Al₂Au (space group Fm3̄m, #225), solute Cu atoms, chemical potentials bounded by the elemental phases or spontaneous vacancy formation, competing compounds not considered
functional: optB86b-vdW on r2SCAN geometries
remark: the same calculation in r2SCAN missed its lab check; this route is in doubt
Au-rich equilibrium activation enthalpy of diffusion via V_Al, with its most stable site as the zero of energy: 1.96 eV
Al-rich equilibrium activation enthalpy of diffusion via V_Al, with its most stable site as the zero of energy: 4.03 eV

Al₂Cu (space group I4/mcm, #140), solute Nb atoms, chemical potentials bounded by the elemental phases or spontaneous vacancy formation, competing compounds not considered
functional: RPBE on r2SCAN geometries
remark: the same calculation in r2SCAN missed its lab check
Cu-rich equilibrium activation enthalpy of diffusion via V_Al, with its most stable site as the zero of energy: 1.78 eV
Al-rich equilibrium activation enthalpy of diffusion via V_Al, with its most stable site as the zero of energy: 2.00 eV

AlRu (space group Pm3̄m, #221), solute Bi atoms, chemical potentials bounded by the elemental phases or spontaneous vacancy formation, competing compounds not considered
functional: optB86b-vdW on r2SCAN geometries
remark: the same calculation in r2SCAN missed its lab check; this route is in doubt
Ru-rich equilibrium activation enthalpy of diffusion via V_Al, with its most stable site as the zero of energy: 5.11 eV
Al-rich equilibrium activation enthalpy of diffusion via V_Al, with its most stable site as the zero of energy: 7.85 eV

ScAl₃ (space group Pm3̄m, #221), solute Os atoms, chemical potentials bounded by the elemental phases or spontaneous vacancy formation, competing compounds not considered
functional: RPBE on r2SCAN geometries
remark: the same calculation in r2SCAN missed its lab check
Al-rich equilibrium activation enthalpy of diffusion via V_Al, with its most stable site as the zero of energy: 3.45 eV
Sc-rich equilibrium activation enthalpy of diffusion via V_Al, with its most stable site as the zero of energy: 2.87 eV

NbAl3 (space group I4/mmm), dissolved Cd, rich limits set by the pure elements or spontaneous vacancies, ignoring other compounds
functional: RPBE on r2SCAN geometries
remark: the same calculation in r2SCAN missed its lab check
Nb-rich equilibrium activation enthalpy of diffusion via V_Al, with its most stable site as the zero of energy: 2.41 eV
Al-rich equilibrium activation enthalpy of diffusion via V_Al, with its most stable site as the zero of energy: 2.97 eV

Al₂Pt (space group Fm3̄m, #225), solute Ir atoms, chemical potentials bounded by the elemental phases or spontaneous vacancy formation, competing compounds not considered
functional: PBEsol on r2SCAN geometries
remark: the same calculation in r2SCAN missed its lab check
Pt-rich equilibrium activation enthalpy of diffusion via V_Al, with its most stable site as the zero of energy: 2.39 eV
Al-rich equilibrium activation enthalpy of diffusion via V_Al, with its most stable site as the zero of energy: 7.44 eV

Al₃Ni₂ (space group P3̄m1, #164), solute Os atoms, chemical potentials bounded by the elemental phases or spontaneous vacancy formation, competing compounds not considered
functional: optB86b-vdW on r2SCAN geometries
remark: the same calculation in r2SCAN missed its lab check; this route is in doubt
Ni-rich equilibrium activation enthalpy of diffusion via V_Al, with its most stable site as the zero of energy: 3.33 eV
Al-rich equilibrium activation enthalpy of diffusion via V_Al, with its most stable site as the zero of energy: 6.93 eV

AlRh (space group Pm3̄m, #221), solute Ga atoms, chemical potentials bounded by the elemental phases or spontaneous vacancy formation, competing compounds not considered
functional: PBEsol on r2SCAN geometries
remark: the same calculation in r2SCAN missed its lab check
Rh-rich equilibrium activation enthalpy of diffusion via V_Al, with its most stable site as the zero of energy: 2.08 eV
Al-rich equilibrium activation enthalpy of diffusion via V_Al, with its most stable site as the zero of energy: 4.02 eV

Al₃Ti (space group I4/mmm, #139), solute Rh atoms, chemical potentials bounded by the elemental phases or spontaneous vacancy formation, competing compounds not considered
functional: optB86b-vdW on r2SCAN geometries
remark: the same calculation in r2SCAN missed its lab check; this route is in doubt
Ti-rich equilibrium activation enthalpy of diffusion via V_Al, with its most stable site as the zero of energy: 2.67 eV
Al-rich equilibrium activation enthalpy of diffusion via V_Al, with its most stable site as the zero of energy: 4.71 eV